- Al$_3$As$_2$PO$_{12}$ (space group C2): DFT (PBE) (remark: doubtful: it includes the strain energy of another functional's geometry) energy of mixing from AlAsO4 and AlPO4 in the P3121 structure 0.870 meV/atom